First-principles data

Formula	Space group	Functional	B0 (RPA) [GPa]
MoOs8Ir	Amm2, orthorhombic	the RPA on the bulk modulus (on r²SCAN's orbitals)	406
half-Heusler TiIrSb	-	the RPA on the bulk modulus (on r²SCAN's orbitals)	172
Ba4Bi2O	I4mm, tetragonal	the RPA on the bulk modulus (on r²SCAN's orbitals)	35
TaV4N5	P-6m2, hexagonal	the RPA on the bulk modulus (on r²SCAN's orbitals)	326